Calculated properties

Formula, Case, Functional, Remark, log10 of the barrier-crossing rate in s⁻¹ per vacant site from the gas phase at 100 °C and 1 Torr, log10 of the barrier-crossing rate in s⁻¹ per vacant site from the gas phase at 200 °C and 1 Torr, log10 of the barrier-crossing rate in s⁻¹ per vacant site from the gas phase at 300 °C and 1 Torr, log10 of the barrier-crossing rate in s⁻¹ per vacant site from the gas phase at 400 °C and 1 Torr, log10 of the rate constant (s⁻¹) for reaction from the adsorbed state at 100 °C, log10 of the rate constant (s⁻¹) for reaction from the adsorbed state at 200 °C
α-cristobalite SiO2(101) with 4.9 single silanols per nm², "reaction O-H* + SiH3(NSi2H6) → O-SiH2(NSi2H6)* + H2 (first ligand exchange), 1.63 nm² cell", transition-state theory on HSE06-D3(BJ)//r2SCAN+rVV10 with a ωB97M-V cluster correction, r2SCAN+rVV10 missed its lab check on barriers, -12.5, -10.0, -8.3, -7.1, -8.6, -4.5